{"compound": "loss of the CH₃C(O)CHC(CH₂)O ligand from adsorbed Rh(CH₃C(O)CHC(CH₂)O)(C₂H₄)₂, giving Rh(C₂H₄)₂* + CH₃C(O)CHC(CH₂)O*, on Rh(211)", "method": "harmonic transition-state theory on rev-vdW-DF2", "remark": "this method missed its lab check on barriers; a pose with a barely broken bond is lower", "log10 of the backward rate constant in site⁻¹ s⁻¹ at 300 °C and unit coverages": 3.3}